Simulation summary

Formula, Symmetry, Case, Theory, Remark, Highest optical phonon frequency at Γ [cm⁻¹]
SnGe5, "Imm2, No. 44", "(010) biaxial strain, ε∥ = +4.5%, ε⊥ = 0", DFT (r2SCAN), without LO-TO splitting, 256